Simulation summary

gas-phase dissociative electron attachment e⁻ + Ge(OH)(iPr-amd) → Ge(iPr-amd) + OH⁻, iPr-amd: N,N'-diisopropylacetamidinato
functional: ωB97M-V//ωB97X-D3(BJ)
remark: not checked against measurements
thermochemical reaction threshold ΔE(0 K): 2.45 eV

gas-phase dissociative ionization e⁻ + Y(NH2)(OiPr)2 → Y(NH2)(OiPr) + OiPr⁺ (rearranged) + 2 e⁻
functional: ωB97M-V//ωB97X-D3(BJ)
remark: not checked against measurements
thermochemical reaction threshold ΔE(0 K): 10.51 eV